| crystal | symmetry | case | method | remark | result |
|---|---|---|---|---|---|
| an extra Y atom in amorphous SiO2 with one OH group to six Si | - | charge +1, mean over cells' lowest sites | DFT-r2SCAN | the glass is a bond-switching model | Bader charge of Y 2.29 e; net magnetic moment (spin) 0.0 μB |
| Ru | P63/mmc, No. 194 | (0001) cleavage through a layer of substitutional Y on Ru sites, 1 Y per 4 primitive in-plane unit cells (planar density 3.95 × 10¹⁴ cm⁻²), electrically neutral cell, cleaved between layers initially 2.13 Å apart, Y on the relaxed fracture surface | DFT-r2SCAN | - | Bader charge on Y 1.54 e; d_min(Y-Ru) 2.869 Å; Y height above the topmost host atom 0.96 Å |
| HfZrO4 | Pc, No. 7 | N_O-Y_Hf, polar orthorhombic phase, Hf and Zr in alternate (001) planes, charge 0, on the O site with 2 Zr at 2.04 to 2.16 Å and 1 Hf at 2.13 Å, atom: Y with 7 O at 2.17 to 3.02 Å and 1 N at 2.40 Å, part of the defect | DFT-r2SCAN | - | Y Bader charge q (ground state) 2.23 e |
| Ni2Al3 | P-3m1, No. 164 | Y diffusion by exchange with a vacancy, on the Al sublattice, in a pair with one Al vacancy | DFT-r2SCAN | - | yttrium Bader net charge in the minimum-energy state 1.69 e; μ(Y) in the lowest-energy state 0 μB; defect-induced volume change upon relaxation, lowest-energy state -1.0 Å³; nearest yttrium-nickel separation in the lowest-energy state 2.63 Å; nearest yttrium-aluminum separation in the lowest-energy state 3.11 Å |
| RuTi | Pm-3m | Y on Ru's site | DFT-r2SCAN | - | Bader charge on Y 1.10 e; local magnetic moment on Y 0 μB; defect relaxation volume 12.5 Å³; d_min(Y-Ti) 2.77 Å; d_min(Y-Ru) 3.09 Å |
| NiSi2 | Fm-3m, No. 225 | Y_Si defect | DFT-r2SCAN | - | Bader charge on Y 1.52 e; local magnetic moment on Y 0 μB; defect relaxation volume 16.9 Å³; d_min(Y-Ni) 2.53 Å; d_min(Y-Si) 2.79 Å |
| Ti3SiC2 | P63/mmc, No. 194 | Y diffusion by exchange with a vacancy, on the Si sublattice, in a pair with one Si vacancy | DFT-r2SCAN | - | yttrium Bader net charge in the minimum-energy state 0.75 e; μ(Y) in the lowest-energy state 0 μB; defect-induced volume change upon relaxation, lowest-energy state 10.1 Å³; nearest yttrium-titanium separation in the lowest-energy state 2.79 Å; nearest yttrium-silicon separation in the lowest-energy state 3.04 Å |
| Ti2AlC | P63/mmc | Y migration by the vacancy mechanism, on Al's site, paired with a vacancy of Al | DFT-r2SCAN | - | yttrium Bader net charge in the minimum-energy state 0.76 e; μ(Y) in the lowest-energy state 0 μB; defect-induced volume change upon relaxation, lowest-energy state 9.0 Å³; nearest yttrium-titanium separation in the lowest-energy state 2.95 Å; nearest yttrium-aluminum separation in the lowest-energy state 3.13 Å |
| hydroxylated bixbyite Y2O3(111), with 3.1 bridging OH per nm² | - | surface Y atom (bonded to 5 O, and to F and O of the adsorbate; 1.6 Å below the adsorbate-free surface's top heavy atom) beside the adsorbed product of the step OH* + CF3COOH → O2CCF3* + H2O, coverage 0.52 per nm² | r²SCAN on r²SCAN+rVV10 geometries | the product may have lower forms | ground-state q_Bader(Y) 2.20 e; Bader charge on Y in the core-hole state, including the charge of the hole 2.51 e |